DFT results

A (130)-oriented surface of S5Sn4 (No. 87) was studied in r2SCAN+rVV10, where its specific surface energy equals 0.3 J/m^2.
AsLa2Si (No. 63) was studied in phonons alone in r2SCAN, at 300 K, where its electron MFP at 300 K (r²SCAN, incl. SOC correction if any) equals 5.5 nm and its r2SCAN electron-phonon resistivity at 300 K, SOC-corrected where applicable equals 68.99 μΩ·cm.
Within DFT (r2SCAN), CaGa2N2 (No. 166) is found to have a mean atomic volume of 13 Å³/atom.
Within PBEsol, for the best-conducting or the mean polarisation, B6Be12Si (No. 8) (wavelength: 633, thickness: 10) is found to have an energy of the lowest-lying plasmon mode for the most conducting or the mean polarization of 2.06 eV.